Computed values

We ran LAK on r²SCAN geometries on a Zn atom (bonded to 4 O; 3.92 Å from the defect) at an O vacancy (charge 0; the missing O was bonded to 2 Ga and 1 Zn; nearest metals Zn at 1.5 Å, Ga at 1.6 Å, Ga at 1.8 Å, Ga at 3.1 Å and Ga at 3.3 Å) in Ga-Zn-O in the amorphous phase (Ga:Zn at. ratio 2:1) (remark: such values missed their lab check; a learned potential made the glass) and found that its ⁶⁷Zn quadrupole coupling C_Q (eQV_zz/h) is 24.6 MHz.
We ran HISS on Mg at the Ga position neighboring Cd at the Ga position in gallium mononitride (GaN) (spin magnetic moments of 2 and 1 μB in charge states 0 and -1, respectively) and found that its generalized coordinate change ΔQ, charge states 0/-1 is 1.69 amu^½ Å and its maximum displacement of any atom between the q = 0 and q = -1 geometries is 0.09 Å.
We ran rev-vdW-DF2 on the SiH2F* → SiHF* + H* elementary reaction on Si-terminated ZrSi2 ((021) facet, axes c < a < b) (remark: not checked against measurements) and found that its reaction energy relative to isolated adsorbed species, without coadsorbate interactions is -0.26 eV.
We ran ωB97M-V/C-PCM//B3LYP-D4 with no outer waters and a literature proton hydration energy on the dissociation of [Ce(C2O4)(H2O)7]⁺ into [Ce(C2O4)(OH)(H2O)4], 2 H2O and H⁺ in aqueous solution (ligand, in any protonation state: oxalate) (remark: the same calculation in ωB97M-V/SMD missed its lab check; a structure keeps a stray imaginary mode) and found that its pKa (25 °C) is 8.8.
When Co(CH3C(O)CC(CH3)O)(acac) adsorbed on Co/Si-terminated CoSi2(110) (acac: acetylacetonate) is calculated with optB88-vdW//rev-vdW-DF2 (remark: the same calculation in rev-vdW-DF2 missed its lab check), the ΔE_f [Co(s), CH4(g), H2O(g), H2(g) reference] is 8.76 eV.
We ran LAK on r²SCAN geometries on an O atom (bonded to 1 In, 1 Ga and 2 Zn; 3.01 Å from the defect) at interstitial H (charge +1; as a hydroxyl; nearest metals Zn at 2.6 Å, In at 2.6 Å, In at 2.7 Å, Zn at 2.9 Å and Ga at 3.2 Å) in non-crystalline InGaZnO4 formed by cooling at 270 kelvin per picosecond (remark: such values missed their lab check; a learned potential made the glass; includes a lasting rearrangement of the glass) and found that its ¹⁷O NMR quadrupolar coupling parameter C_Q is -3.13 MHz.
When the band of the O-H stretch of OH bonded to Hf (the highest in wavenumber of 3 such; one mode per cell) at the reacting site before the step Hf-O-H* + Hf(NMe2)4 → Hf-O-Hf(NMe2)3* + HNMe2 (earlier: HfCl4 binds at O-H and loses Cl as HCl, then H2O replaces the grafted group's Cl with OH, releasing HCl (three times)) on α-cristobalite SiO2(101) surface with 4.9 single silanol groups per nm² (1.6 nm² surface cell) is calculated with DFT-PBEsol (remark: not checked against measurements), the IR intensity per cell with the field normal to the surface is 110 km/mol.
We ran DFT-HSE06 on Ta at the Hf position neighboring Sr at the Hf position in hafnium(IV) oxide (HfO2) (Pca21) (charge 0, spin 1/2, about C1 symmetry, nucleus: O with 1 O at 2.08 Å and 4 Hf at 2.19 to 2.31 Å, 2.08 Å from the atom with the most spin) (remark: this charge is never the stable one; the electron may be partly the host's own) and found that its ¹⁷O A_iso is -74.7 MHz, its uniaxial hyperfine constant b of the oxygen-17 nucleus (A∥ = a + 2b) is -58.5 MHz, its eQV_zz/h at the ¹⁷O nucleus is -5.41 MHz, its asymmetry of the EFG tensor is 0.31, its atomic spin population (Voronoi partitioning) is 0.353 electrons and its l = 0 projected spin population in the atom's PAW sphere is 0.011 electrons.
When the pre-reaction complex of the gas-phase protolysis SiF3OH + H2O → SiF2(OH)2 + HF (singlet state) is calculated with PW6B95-D3(BJ)//ωB97X-D3(BJ) (remark: not checked against measurements), the relative enthalpy ΔH at 298 K (isolated reactants taken as zero) is -27.8 kJ/mol.
We ran HSE06 on r²SCAN geometries on an O atom (bonded to 1 Ga and 3 Zn; 3.33 Å from the defect) at interstitial H (charge +1; as a hydroxyl; nearest metals Ga at 2.2 Å, Ga at 2.4 Å, Zn at 2.5 Å, Zn at 2.7 Å and Zn at 2.9 Å) in Ga-Zn-O in the amorphous phase (Ga:Zn at. ratio 1:2) (remark: such values missed their lab check; a learned potential made the glass) and found that its ¹⁷O NMR quadrupolar coupling parameter C_Q is -3.09 MHz.
We ran rev-vdW-DF2 on the reaction Ru(MeCp)2* → Ru(cyclo[C(CH2)CHCHCHCH])(MeCp)* + H* on Ru(0001) precovered with 7.5 CO per nm² (supercell area of 1.59 nm²) (remark: this method missed its lab check on clean surfaces' barriers) and found that its activation barrier relative to the adsorbed reactant is 0.34 eV and its coverage-induced shift of the transition-state energy from its clean-surface value, both relative to the gas phase is -0.54 eV.
When the reaction Al(CH3)2* + CuCl* → Al(CH3)2Cl* + Cu* on Al/Cu-terminated θ-CuAl2(101) is calculated with RPBE//rev-vdW-DF2 (remark: the saddle is only one stage's, and another may be higher; DFT didn't follow the whole path), the E_a relative to separately adsorbed reactants is 0.03 eV.